Computed values

* TiSe2 (R-3m), 2D form, 1 layer: rVV10 E_f -0.98 eV/atom